Computed values

α-cristobalite SiO2(101) surface with 4.9 single silanol groups per nm², Si atom (in Cl4Si2; bonded to 3 Cl and Si) of the adsorbed product of the step O-Si(SiCl3)Cl2* + H → O-Si(SiCl3)Cl* + HCl (earlier: Si2Cl6 binds at O-H and loses Cl as HCl; SiCl3 = trichlorosilyl), θ = 0.61 nm⁻²; HSE06 ΔSCF on r2SCAN+rVV10 geometries (remark: not checked against measurements; the product may have lower forms); Si 2p3/2 XPS chemical shift referenced to the Si atom bonded to Si and 3 Cl in the free Si2Cl6 molecule -0.80 eV
a-Al2O3 with OH coverage of 7.2 nm⁻², Si atom (bonded to 3 Cl and Si) of intact adsorbed Si2Cl6, θ = 0.90 nm⁻²; r2SCAN ΔSCF on r2SCAN+rVV10 geometries (remark: not checked against measurements; one small patch, and a learned potential made the glass; the surface is metastable, as it has a lower form; a bond of the surface opens); Si 2p3/2 XPS chemical shift referenced to the Si atom bonded to Si and 3 Cl in the free Si2Cl6 molecule -1.57 eV; ΔBE_initial-state(Si 2p3/2) vs. Si bonded to 3 Cl and Si in Si2Cl6(g) -0.72 eV; ΔBE_final-state(Si 2p3/2) vs. Si bonded to 3 Cl and Si in Si2Cl6(g) -0.85 eV
clean (100) surface of silicon with p(2×2) ordering of buckled dimers, Si atom (in H8NSi3; bonded to 3 H and N; Si-N 1.75 Å) of reacted trisilylamine (split into H8NSi3 (on Si) and H (on Si)), θ = 0.85 nm⁻²; HSE06 ΔSCF on r2SCAN+rVV10 geometries (remark: not checked against measurements; other products may be lower); Si 2p3/2 photoelectron binding-energy shift ΔEb, taking Si bonded to 3 H and N in gaseous SiH3(NSi2H6) as zero -0.49 eV
a-HfO2 with OH coverage of 6.7 nm⁻², Si atom (in Cl5Si2; bonded to 2 Cl and Si, and to O of the surface) of reacted Si2Cl6 (split into Cl5Si2 (on O) and Cl (with no bond to the surface)), θ = 0.84 nm⁻²; r2SCAN ΔSCF on r2SCAN+rVV10 geometries (remark: not checked against measurements; one small patch, and a learned potential made the glass; other products may be lower); Si 2p3/2 XPS chemical shift referenced to the Si atom bonded to Si and 3 Cl in the free Si2Cl6 molecule -2.30 eV; ΔBE_initial-state(Si 2p3/2) vs. Si bonded to 3 Cl and Si in Si2Cl6(g) -1.41 eV; ΔBE_final-state(Si 2p3/2) vs. Si bonded to 3 Cl and Si in Si2Cl6(g) -0.89 eV